DFT results

## LuTl2NaF6 (space group Pmma, No. 51)
DFT (r2SCAN) results
density: 7.07 g cm⁻³
E_hull (compound itself excluded from the hull): 33 meV per atom
cohesive energy of the solid: 4.58 eV per atom

## Cs2TlNiF6 (space group R-3m)
r2SCAN+U results
density: 5.97 g cm⁻³
E_hull (compound itself excluded from the hull): 40 meV per atom

## Au3AgS2 (space group R-3m, No. 166)
vdW-DF3-opt2 results
density: 9.13 g cm⁻³

## TaHfSi (space group Fmmm, No. 69)
DFT (r2SCAN) results
density: 12.58 g cm⁻³
cohesive energy of the solid: 7.03 eV per atom
DOS at E_F: 0.50 per eV per atom

## CaLaAl2 (space group P21/m)
DFT (r2SCAN) results
density: 3.70 g cm⁻³
cohesive energy of the solid: 3.67 eV per atom
DOS at E_F: 0.66 per eV per atom

## thorium diboride (space group P6/mmm, No. 191)
DFT (r2SCAN) results
density: 10.32 g cm⁻³
E_hull (compound itself excluded from the hull): 60 meV per atom
cohesive energy of the solid: 6.59 eV per atom
DOS at E_F: 0.24 per eV per atom

## Al9Co2La (space group P6/mmm, No. 191)
DFT (r2SCAN) results
density: 4.06 g cm⁻³
E_hull (compound itself excluded from the hull): -16 meV per atom
cohesive energy of the solid: 4.23 eV per atom
DOS at E_F: 0.30 per eV per atom

## HfMnCsSbTe2 (space group Cmcm, No. 63)
r2SCAN+rVV10 results
density: 6.31 g cm⁻³
E_hull (compound itself excluded from the hull): 72 meV per atom
cohesive energy of the solid: 3.94 eV per atom

## In3RbTe4 (space group P4/mcc, No. 124)
r2SCAN+rVV10 results
density: 5.76 g cm⁻³
cohesive energy of the solid: 2.98 eV per atom

## rhombohedral Fe17Gd2 (space group R-3m, No. 166)
DFT-PBE results
density: 8.17 g cm⁻³
E_hull (compound itself excluded from the hull): 25 meV per atom
cohesive energy of the solid: 4.78 eV per atom
DOS at E_F: 1.05 per eV per atom
experimental value: density 8.024 g/cm³ (Th2Zn17 type, X-ray density)

## ThLaSi2 (space group Amm2, No. 38)
DFT (r2SCAN) results
density: 7.07 g cm⁻³
E_hull (compound itself excluded from the hull): 45 meV per atom
cohesive energy of the solid: 5.52 eV per atom
DOS at E_F: 0.77 per eV per atom

## OsBa2LiO6 (space group Fm-3m, No. 225)
DFT (r2SCAN) results
density: 7.10 g cm⁻³
E_hull (compound itself excluded from the hull): -71 meV per atom
cohesive energy of the solid: 5.34 eV per atom
DOS at E_F: 0.37 per eV per atom

## Ni3B2 (space group C2/c, No. 15)
DFT (r2SCAN) results
density: 7.52 g cm⁻³
E_hull (compound itself excluded from the hull): 41 meV per atom
cohesive energy of the solid: 5.51 eV per atom
DOS at E_F: 0.33 per eV per atom
experimental value: Ni3B2 (phase not stated): density 7.5 g/cm³ (pycnometric)

## GaLi2 (space group Cmcm, No. 63)
DFT-PBE results
density: 2.98 g cm⁻³
E_hull (compound itself excluded from the hull): -10 meV per atom
cohesive energy of the solid: 2.25 eV per atom
DOS at E_F: 0.25 per eV per atom

## Ni2NaS2 (space group P-3m1, No. 164)
DFT (r2SCAN) results
density: 4.26 g cm⁻³
E_hull (compound itself excluded from the hull): 32 meV per atom
cohesive energy of the solid: 3.93 eV per atom
DOS at E_F: 0.56 per eV per atom

## NiAs-type cobalt monoantimonide
DFT-PBE results
density: 8.86 g cm⁻³
E_hull (compound itself excluded from the hull): -14 meV per atom
cohesive energy of the solid: 3.99 eV per atom
DOS at E_F: 0.66 per eV per atom
experimental value: density 8.8 g/cm³